Formula, Case, Method, Remark, Result
adsorbate-free Mo (110) facet, "C atom (bonded to O and Co, and to 3 Mo of the surface; one of 2 alike) of intact adsorbed Co(CO)3(NO), coverage 0.89 per nm²", RPBE ΔSCF on r²SCAN+rVV10 geometries, "its lab check passed, but had no case like this", C 1s core-level binding energy relative to E_F (calibrated against one experimental peak) 284.78 eV
α-cristobalite SiO2(101) with 4.9 F per nm², "C atom (bonded to 3 H and N; C-N 1.45 Å; one of 3 alike) of intact adsorbed Hf(NEtMe)4, coverage 0.61 per nm²", r²SCAN ΔSCF on r²SCAN+rVV10 geometries, "its lab check passed, but had no case like this", "C 1s binding energy (referenced to the vacuum level of the adsorbate-free surface, calibrated to one measured line) 291.18 eV"